Simulation summary

silicon, (C_Si–Pt_Si) defect complex, total spin moment of 0 μB in the 0 charge state and 1 μB in the -1 charge state
functional: DFT-r2SCAN
remark: such values missed their lab check
E(q = 0, R_eq of q = -1) − E(q = 0, R_eq of q = 0): 0.09 eV
Huang–Rhys factor S for relaxation in charge state 0 from the geometry of charge state -1: 4.0
ħω_eff, charge state q = 0, along the 0/-1 configuration coordinate: 22 meV
E(q = -1, R_eq of q = 0) − E(q = -1, R_eq of q = -1): 0.06 eV
Huang–Rhys factor S for relaxation in charge state -1 from the geometry of charge state 0: 3.1
ħω_eff, charge state q = -1, along the 0/-1 configuration coordinate: 21 meV

rutile tin dioxide, Cu_Sn, total spin moment of 3 μB in the 0 charge state and 2 μB in the -1 charge state
functional: DFT-r2SCAN
remark: the spin is unsure; from an extrapolated curve; such values missed their lab check
E(q = 0, R_eq of q = -1) − E(q = 0, R_eq of q = 0): 0.33 eV
Huang–Rhys factor S for relaxation in charge state 0 from the geometry of charge state -1: 5.4